First-principles data

formula; space group; theory; remark; ΔE vs. Pmma order [meV per atom]
SiGe; C2/c; optB88-vdW; doubtful: it includes the strain energy of another functional's geometry; -3.603